Simulation summary

We ran HISS on Mg replacing Hf in m-hafnium(IV) oxide (spin state with total moment 1 μB for defect charge -1 and 0 μB for defect charge -2) (remark: one charge is never the lowest (negative U); such values missed their lab check) and found that its emission bandwidth at 0 K for electron capture by a center of charge -1 is 0.58 eV.
We ran HISS on substitutional S in diamond cubic elemental silicon (#227) (spin state with total moment 1 μB for defect charge +1 and 0 μB for defect charge 0) (remark: such values missed their lab check) and found that its emission bandwidth at 0 K for electron capture by a center of charge +1 is 0.06 eV and its emission bandwidth at 0 K for hole capture by a center of charge 0 is 0.06 eV.
We ran HSE06 hybrid DFT on interstitial C in 4H-SiC (P63mc) (net spin 0 μB at charge +2 and 1 μB at charge +1) (remark: such values missed their lab check) and found that its emission bandwidth at 0 K for electron capture by a center of charge +2 is 0.41 eV.
We ran DD-r2SCAN on a defect pair of a Si-on-N antisite defect and a vacant N site in β-trisilicon tetranitride (3-fold Si-coordinated N site (mean distance 1.74 Å) and 3-fold Si-coordinated N site (mean distance 1.74 Å), total magnetic moment 1 μB for q = -1 and 0 μB for q = -2) (remark: one charge is never the lowest (negative U); such values missed their lab check) and found that its emission bandwidth at 0 K for electron capture by a center of charge -1 is 0.50 eV and its emission bandwidth at 0 K for hole capture by a center of charge -2 is 0.54 eV.